Simulation summary

crystal & case & method & remark & net growth per cycle (GPC) of Pt at 400 °C [atoms/nm²] \\
\hline
thermal ALD of Pt on Pt(111) from PtF6, then HI, then H2 & doses: 10 Pa for 2 s then 100 Pa for 10 s then 100 Pa for 10 s, with 5 s purges & a mean-field microkinetic model on r²SCAN+rVV10//rev-vdW-DF2 (worse than guessing on published processes) & this model missed its lab check; etching; that may be false, as this functional puts deposition too far uphill & -0.29 \\